Crystal & Symmetry & Functional & Bandgap difference (lowest direct − fundamental, DD-r2SCANH) [eV] \\
\hline
geikielite (MgO₃Ti) & - & DD-r2SCANH & 0.02 \\
MgS & F-43m & DD-r2SCANH & 0.00 \\
Cd₂Mg₂Se₃Te & P-4m2 & DD-r2SCANH with spin-orbit coupling & 0.00 \\
B₆CLi & Amm2 & DD-r2SCANH & 0.21 \\
CdMgTe₄Zn₂ & I-42m & DD-r2SCANH with spin-orbit coupling & 0.00 \\
beta-Ag₃O₄V & - & DD-r2SCANH with spin-orbit coupling & 0.33 \\
Mo₂RuSe₄ & P-1 & DD-r2SCANH with spin-orbit coupling & 0.00 \\
ordered In₁.₅Al₀.₅O₃ & R-3 & DD-r2SCANH with spin-orbit coupling & 0.15 \\